Computed values

Calculations on a Ga atom (neighbours O at 1.77, 1.80, 1.87 and 1.88 Å; nearest metal In at 2.94 Å; 2.42 Å from the defect) at interstitial H (charge +1; as a hydroxyl; nearest metals Ga at 2.4 Å, Ga at 2.6 Å, In at 2.7 Å, In at 2.8 Å and Ga at 2.9 Å) in amorphous InGaZnO<sub>4</sub> generated with a cooling rate of 270 K/ps with HSE06 on r2SCAN geometries (remark: such values missed their lab check; a learned potential made the glass; the sign means little, as η is near 1) yield a ⁷¹Ga quadrupolar coupling constant C_Q of -20.7 MHz and a η (EFG) of 0.86.